DFT results

[GGA-PBEsol] clean GaN(10-10), band of the symmetric Ga-N stretch of N bonded to three Ga and Hf (mixed with the skeletal bend at Ga bonded to four N; 2 modes per cell) at the reacting site after the step Hf(NMe2)4 → Hf(NMe2)3* + NMe2*, 1.0 nm² cell (remark: not checked against measurements; the product may have lower forms; rough, from few k-points): IR band intensity per simulation cell (sum over both field directions parallel to the surface) = 94 km/mol
[r2SCAN+rVV10] hydroxylated (0001) slab of wurtzite ZnO (bridging OH: 5.6 nm⁻²), surface O atom (bonded to H and 2 Zn; accepting an H bond from O; 0.2 Å above the adsorbate-free surface's top heavy atom; one of 2 alike) beside intact adsorbed SiMe2(NMe2)2, coverage 0.92 per nm² (remark: the slab has an unscreened polarization field; a bond of the surface opens): O–H bond length = 0.96 Å, shortest O–Zn bond length = 2.05 Å, largest bonded O–Zn distance = 2.16 Å, H···acceptor distance of the hydrogen bond accepted from O = 1.86 Å